the reaction Rh(C2H4)(acac)* → Rh(C2H4)* + acac* on Rh(111), acac: acetylacetonate by r²SCAN+rVV10//rev-vdW-DF2 (remark: the same calculation in rev-vdW-DF2 missed its lab check; the slab's lower magnetic state isn't used) -> activation barrier from the adsorbed reactant 0.31 eV
the reaction CH3CH2I* → C2H5* + I* on Mo(110) by RPBE//rev-vdW-DF2 -> activation barrier from the adsorbed reactant 0.31 eV, energy of the transition state relative to the gas-phase reactant -0.24 eV
surface reaction Ru(acac)(CO)$_{2}$(ads) → Ru(CO)$_{2}$(ads) + acac(ads) on Ru(0001), acac: acetylacetonate by optB88-vdW//rev-vdW-DF2 (remark: the same calculation in rev-vdW-DF2 missed its lab check) -> activation barrier from the adsorbed reactant 0.93 eV
CH$_{3}$CHOH(ads) → CH$_{2}$CHOH(ads) + H(ads) on the Ni(111) surface by rev-vdW-DF2 (remark: this method missed its lab check) -> activation barrier from the adsorbed reactant 0.48 eV
the reaction CH2CHCH2* → CH2CHCH* + H* on Ir(211) by optB88-vdW//rev-vdW-DF2 (remark: the same calculation in rev-vdW-DF2 missed its lab check) -> activation barrier from the adsorbed reactant 0.65 eV